Simulation summary

KLa5S8 (I-4) by r2SCAN => m$_{e}$* 0.92 m_e